First-principles data

The (100) facet of tetragonal ordered CdSe0.5Te0.5 [P4/nmm] (6.2 Å thick) was studied in LDA (remark: doubtful), where its mean density of states in a window of roughly ±0.2 eV centred on E_F equals 0.428 states/eV per atom.